DFT results

Within r2SCAN+rVV10, the reaction N-H* + SiMe3(NMe2) → N-SiMe2(NMe2)* + CH4 (first ligand exchange) on β-Si3N4(0001) surface with 6.0 NH2/nm² and 6.0 NH/nm² (periodic surface cell, 1.50 nm²) (remark: this method missed its lab check on barriers) is found to have a transition-state energy relative to the adsorbed state of 2.44 eV, an apparent barrier referenced to separated reactants of 1.89 eV, a reverse reaction barrier relative to the adsorbed product state of 3.02 eV and an overall reaction barrier, maximum energy rise from any state to a subsequent state, including product desorption of 2.44 eV.
The reaction MoF6 → MoF6* (between the inhibitors) at a full inhibitor layer of aniline (bound by aniline → C6H6N* + ½ H2; 4.5 per nm²) on bare TiN(100) slab (simulation cell cross-section 1.78 nm²) was studied in r2SCAN+rVV10 (remark: not checked against measurements; the adsorbed precursor is ionized, so this holds only at about one per cell; the top may be a constrained point on the way into the layer), where its ΔE‡ (from the adsorbed state) equals 1.43 eV.
Within ωB97M-V//r2SCAN+rVV10, the reaction O-H* + MoOF4 → O-MoF4(OH)* on methylated a-SiO2 (SiOCH model) with 2.8 Si-CH3 and 1.4 OH per nm² (simulation cell cross-section 1.45 nm²) (remark: r2SCAN+rVV10 missed its lab check on barriers; a higher saddle may lie on the way; an unconfirmed saddle; one patch of a glass that a learned potential made; the slab may have a lower form) is found to have a ΔE‡ (from the adsorbed state) of 1.79 eV and a transition-state energy referenced to the reactants at infinite separation of 0.89 eV.
The reaction GeH3SiH3(g) + H* → SiH3* + GeH4(g) (exchange with a surface group; the molecule's Si atom gives one of its own H atoms to the leaving group, and takes the surface's) at a surface Si atom on H-passivated Si(110) (slab area 1.25 nm² per cell) was studied in HSE06-D3(BJ)//r2SCAN+rVV10 (remark: not checked against measurements), where its transition-state energy above the adsorbed reactants equals 1.96 eV, its E(TS) − E(separated reactants) equals 1.61 eV, its reverse barrier height measured from the adsorbed product state equals 2.01 eV and its effective barrier with desorption included (largest climb from any state to a later one along the reaction path) equals 1.96 eV.
Within rev-vdW-DF2//r2SCAN+rVV10, the reaction SiH4(g) + H* → SiH3* + H2(g) (exchange with a surface group; the molecule's Si atom gives one of its own H atoms to the leaving group, and takes the surface's) at a surface Si atom on H-passivated Si(001)-(2×1) with one Ge atom immediately below the reaction site (periodic surface cell, 2.36 nm²) (remark: not checked against measurements; a lower path may exist) is found to have a transition-state energy relative to the adsorbed state of 2.29 eV, an apparent barrier referenced to separated reactants of 2.09 eV, a reverse reaction barrier relative to the adsorbed product state of 2.33 eV and an overall reaction barrier, maximum energy rise from any state to a subsequent state, including product desorption of 2.29 eV.